Calculated properties

Al2(CN2)3 (No. 167) by r2SCAN => bulk modulus 113 GPa